DFT results

With r2SCAN+rVV10, we obtain for the band of the wag of SbH2 bonded to Si (one mode per cell) at the reacting site after the step SbH3(g) → SbH2* + H* (at the two atoms of one dimer (bare Si and bare Si)) on adsorbate-free Si(001)-(2x1) (A_cell = 2.4 nm²) (remark: the product may have lower forms) a harmonic wavenumber of 512 cm-1 and a harmonic wavenumber with D in place of H of 401 cm-1.